{"formula": "SiO2/4H-SiC(11-20) stack", "case": "C atom (bonded to 1 H at 1.10 Å and 3 Si at 1.85 to 1.86 Å; bonded to the added H; 0.7 Å into the 4H-SiC from the interface) at a Si vacancy with added 2 H (charge -1; spin moment 1 μB; 2.1 Å into the 4H-SiC from the interface) in a stack", "xc": "HSE06 ΔSCF", "remark": "atoms' shifts narrowly missed their lab check; one small model of the interface; the mean of any spin-split line", "C 1s XPS peak shift toward higher binding energy relative to the mean line inside defect-free 4H-SiC [eV]": -0.51}
{"formula": "amorphous In-Zn oxide (In:Zn = 2:1)", "case": "H atom (of a hydroxyl; nearest O at 0.997 and 1.69 Å; its O has In at 2.08 Å (which has 5 O), In at 2.10 Å (5 O)) at interstitial H (charge +1; as a hydroxyl; nearest metals Zn at 2.5 Å, In at 2.6 Å, In at 2.7 Å, In at 3.1 Å and Zn at 3.1 Å)", "xc": "r2SCAN meta-GGA", "remark": "such values missed their lab check, which had only other elements; a learned potential made the glass; includes a lasting rearrangement of the glass", "nuclear quadrupole coupling constant C_Q of ²H [MHz]": 0.199, "asymmetry parameter η of the electric field gradient tensor": 0.11}
{"formula": "zinc blende GaN with Mg on 6.25% of the cation sites and Mo on 2.08% of the cation sites", "case": "stress-free, one quasi-random Ga44Mg3MoN48 cell", "xc": "r2SCAN+rVV10", "volume/cation [Å3]": 22.90}
{"formula": "zero-bias junction of FE HfO2(001) (Pca2_1) with W-terminated WN(0001) on both sides", "case": "8 cation planes thick, NiAs-type WN strained to fit the film, abrupt single-domain model, polarization counted from cubic fluorite", "xc": "r2SCAN+rVV10", "remark": "this method missed its lab check; the electrode is strained by up to 6.7%; includes any change in the interface's bonding", "ΔφBn on switching P from pointing toward the electrode to pointing away from it [eV]": -0.51, "λ_eff [Å]": -0.037}